FeRuAg2O8 (I-4, tetragonal); OFR2; volume: 11.9 Å³/atom
ScSnGe2 (Cmcm, orthorhombic); PET-MAD-S 1.6 (machine-learned potential); volume: 20.7 Å³/atom
FeCoRh2As4 (Cc, monoclinic); PET-OMat-S (machine-learned potential); volume: 14.8 Å³/atom
InAl2Ga3Se5S (Cm); PET-OMAD-S+D3(BJ) (machine-learned potential); volume: 23.3 Å³/atom